DFT results

MoOI4 on the (321) surface of molybdenum by rev-vdW-DF2 (remark: some starts fell apart, so it may be short-lived) → adsorption zero-point energy difference, adsorbed minus free state 0.01 eV, q_ads (Bader) -1.92 e, change in work function due to adsorption of one adsorbate per 1.11 nm² 0.38 eV, top harmonic vibrational frequency of the adsorbed species 490 cm⁻¹